Calculated properties

Task: estimate the rev-vdW-DF2 result for indium monosulfide (InS) in R-3m.
Answer: frequency of the lowest Γ-point optical mode (negative values denote imaginary frequencies) 43.98 cm⁻¹, average lattice thermal conductivity at 300 K 9.151 W m-1 K-1, lattice thermal conductivity κ_⊥ (normal to c) at 300 K 12.75 W m-1 K-1, phonon thermal conductivity along the c-axis at 300 K 1.947 W m-1 K-1 and average κ_L at 300 K (isotopically pure) 9.215 W m-1 K-1

Q: What does r²SCAN give for ordered Hf0.25Zr0.75NbN in I4mm?
A: The frequency of the lowest Γ-point optical mode (negative values denote imaginary frequencies) is 125.0 cm⁻¹.

Task: estimate the AM05 result for BrClHNa in Cm.
Answer: frequency of the lowest Γ-point optical mode (negative values denote imaginary frequencies) 64.82 cm⁻¹, ε_∞ (isotropic average) 2.449 and n_∞ (orientational average) 1.565

Task: estimate the HSE result for CaCuFTe in P4/nmm (ε_biax = +0.75% in the (001) plane).
Answer: frequency of the lowest Γ-point optical mode (negative values denote imaginary frequencies) 49.25 cm⁻¹